Simulation summary

- LiNbO3 (lithium niobate) (R3c), structure type: LiNbO3: r²SCAN Bader charge of O (on the site beside 2 Nb and 2 Li) -1.25 e, Bader charge of Li (on the site beside 6 O) 0.91 e, Bader charge of Nb (on the site beside 6 O) 2.85 e
- InGaZnO4 in the amorphous phase, Zn atom (bonded to 4 O and 1 H; to 4 O without the defect; 1.77 Å from the defect) at interstitial H (charge -1; as H on metal; nearest metals Zn at 1.6 Å, Zn at 1.8 Å, In at 2.7 Å, In at 2.7 Å and Zn at 3.2 Å): r²SCAN (remark: not checked against measurements; a learned potential made the glass; usually not the lowest form at this charge; includes a lasting rearrangement of the glass; without the cell's charged background, about 0.2 eV higher per unit of positive charge; with the core hole its sign may differ) initial-state ΔBE(Zn 1s) vs. the Zn mean in the defect-free film -0.04 eV, initial-state Zn 1s core-level binding energy shift relative to the same atom in the defect-free structure -0.07 eV
- Si (Fd-3m) with Bi on 0.781% of the Si sites (3.9×10²⁰ cm⁻³), periodic array of neutral dopants, at the undoped r2SCAN lattice, no spin-orbit coupling: r²SCAN (remark: not checked against measurements) calculated undoped host band gap 0.779 eV
- Ge (Fd-3m) with Te on 0.463% of the Ge sites (2.0×10²⁰ cm⁻³), periodic array of neutral dopants, at the undoped r2SCAN lattice, no spin-orbit coupling, conduction band edge taken at L: TASK on r2SCAN geometries (remark: not checked against measurements; its carriers are neither clearly free nor bound) energy separation of the Γ valley from the lowest conduction band minimum in the undoped crystal -0.077 eV, position of the conduction band's Δ minimum (k = 0.81 ΓX) with respect to Ec before doping 0.439 eV, (EΔ − Ec)_doped − (EΔ − Ec)_undoped for the conduction valley at k = 0.81 ΓX 0.016 eV
- distorted cubic TaN(100), bare, with adsorbed GaCl3, molecularly adsorbed at 0.65 per nm²: r2SCAN+rVV10 (remark: partly dissociated, with a bond stretched by over 18%; the thin slab distorts; the surface is metastable, as it has a lower form; at best metastable, as a reacted form is lower in r2SCAN+rVV10) net Bader charge of the adsorbate -1.15 e, change in surface work function due to the adsorbate 1.10 eV
- Si3N4/Al0.25Ga0.75N structure with polar interfaces, Ga atom (bonded to 4 N at 1.93 to 1.96 Å; 0.8 Å into the Al0.25Ga0.75N from the interface at the metal face (0001) of Al0.25Ga0.75N) in a stack: PBEsol ΔSCF on HSE06 geometries (remark: atoms' shifts narrowly missed their lab check; one small model of the interface) Ga 2p CLS vs. mean BE inside Al0.25Ga0.75N 0.10 eV, Ga 2p core-level shift in the initial-state approximation, referenced to the mean line inside the Al0.25Ga0.75N 0.04 eV, final-state term of ΔEB(Ga 2p) relative to the mean line in the Al0.25Ga0.75N interior 0.06 eV
- pair of neutral I and Cs atoms in vacuum, collision treated classically, repulsive wall only, lowest state found, as a function of relative translational energy: scalar-relativistic MP2 (remark: not checked against measurements) cross section for momentum transfer at an energy of 100 eV 6.79 Å², cross section for momentum transfer at an energy of 300 eV 4.10 Å²
- otherwise H-terminated Si(001)-2×1, band of the antisymmetric deformation of GeH3 bonded to Ge (2 modes per cell) at the reacting site after the step GeH4(g) → GeH3* + H* (at the two atoms of one dimer (bare Si and bare Ge)), 2.4 nm² per periodic cell: rev-vdW-DF2 (remark: not checked against measurements; the product may have lower forms) IR band intensity per simulation cell (electric field along the surface normal) 2.9 km/mol
- gas-phase reaction BMe2(OCH2CF3) → BMe2 + OCH2CF3: ωB97M-V//PBE0-D3(BJ) (remark: not checked against measurements) bond dissociation enthalpy (BDE) at 298 K 578.1 kJ mol⁻¹, reaction Gibbs free energy at 298 K and 1 bar 520 kJ mol⁻¹, reaction Gibbs free energy at 500 K and 1 bar 478 kJ mol⁻¹, reaction Gibbs free energy at 700 K and 1 bar 436 kJ mol⁻¹
- β-Si3N4 (P63/m), P on Si's site, charge +1, no free-carrier scattering, 1e20 defects/cm³, averaged over directions: r2SCAN + T-matrix and Boltzmann transport (remark: this method missed its lab check on dopants that give free carriers; the defect's scattering is probably a little low; this method makes the pure crystal's conductivity far too high) κph at 300 K for a 20 nm phonon-boundary scattering length 23.9 W/m·K, κph at 300 K for a 100 nm phonon-boundary scattering length 61.2 W/m·K, κph at 300 K for a 1000 nm phonon-boundary scattering length 130 W/m·K
- gas-phase reaction NbF5(NCMe) → NbF5 + MeCN, NCMe: acetonitrile: PBE0-D3(BJ) (remark: not checked against measurements) bond dissociation enthalpy (BDE) at 298 K 76.2 kJ mol⁻¹, reaction entropy at 298 K and 1 bar 144 J/(mol K)
- interstitial chlorine in amorphous indium gallium zinc oxide (In:Ga:Zn = 3:1:1), at a site where it relaxes in charge state -1 to a chloride ion with one Cl–Zn bond of 2.36 Å and two Cl–In bonds of 2.60 and 2.62 Å, Fermi level at the CBM, relative to ½Cl2: HSE06 (remark: a learned potential made the glass; not checked against measurements; one site in one model; includes a lasting rearrangement of the glass) defect formation energy, q = -1 -0.85 eV